DFT-PBEsol run on Sr₂OPo (P4/nmm) finished: bulk modulus B0 = 44 GPa
SOGGA run on TaCoNiSi₃ (R3m) finished: theoretical band gap = 0.00 eV
DFT-PBEsol run on La2Rh3Hg (R-3m) finished: formation energy from the elements = -0.57 eV per atom
mTASK run on LiLaAg₂P₂ (P-3m1) finished: hole conductivity effective mass (directional harmonic mean) = 0.224 mₑ